| Compound | System | Method | Remark | Nearest-neighbor distance of Co [angstrom] |
|---|---|---|---|---|
| extra Co atom in amorphous sp²-bonded BN | charge state +1, averaged over the lowest-energy site in each cell | r2SCAN | this method missed its lab check; the glass is a bond-switching model | 1.95 |